1. Pt (Fm-3m), solute Ag on the (111) surface, unreconstructed, with the B step (close-packed, with a triangular microfacet), on the vicinal (332) surface with terraces 12.8 Å wide, one Ag per 8.3 Å of step, with Ag in place of a top-layer Pt atom in the terrace's middle: GGA-PBEsol height relative to the unrelaxed terrace 0.31 Å, nearest Ag–Pt separation 2.75 Å
2. Pd (Fm-3m, no. 225), In impurity on the (111) surface, (557) vicinal, no reconstruction, ⟨110⟩/{100} steps, terrace width 13.4 Å, In terrace adatom (hcp hollow), In–In separation 8.2 Å along the step direction: GGA-PBEsol height relative to the unrelaxed terrace 2.14 Å, nearest In–Pd separation 2.65 Å
3. Ru (P63/mmc, no. 194), atomic F adsorbate on the (0001)-oriented surface, unreconstructed vicinal (01-19), close-packed A step (square microfacet), alternating A/B steps, avg. terrace width 10.5 Å, F site: hcp (mid-terrace), coordination: 3 Ru (terrace), 1 F/8.1 Å of step: GGA-PBEsol height relative to the unrelaxed terrace 1.58 Å, nearest F–Ru separation 2.20 Å
4. Ni (Fm-3m, no. 225), Cd impurity on the (100) surface, Cd adsorbed on the terrace of unreconstructed stepped (9 -1 1), with 11.0 Å terraces and step edges parallel to [011], one adatom every 7.3 Å along the step direction: GGA-PBEsol height relative to the unrelaxed terrace 1.91 Å, nearest Cd–Ni separation 2.62 Å
5. Cu (Fm-3m, no. 225), Ag impurity on the (111) surface, (332) vicinal, no reconstruction, step B (close-packed, triangular microfacet), 11.7 Å terraces, Ag_ad on the terrace (fcc hollow), 1 Ag/7.6 Å of step: GGA-PBEsol height relative to the unrelaxed terrace 1.99 Å, nearest Ag–Cu separation 2.52 Å